Simulation summary

We ran r²SCAN+rVV10 on Sc₂TeS₂ (space group Immm, #71) and found that its mean coefficient of linear thermal expansion at 100 K is 4.5 ×10⁻⁶ K⁻¹, its mean coefficient of linear thermal expansion at 200 K is 7.7 ×10⁻⁶ K⁻¹, its mean coefficient of linear thermal expansion at 300 K is 8.7 ×10⁻⁶ K⁻¹, its mean coefficient of linear thermal expansion at 400 K is 9.1 ×10⁻⁶ K⁻¹, its mean coefficient of linear thermal expansion at 500 K is 9.3 ×10⁻⁶ K⁻¹ and its mean coefficient of linear thermal expansion at 700 K is 9.5 ×10⁻⁶ K⁻¹.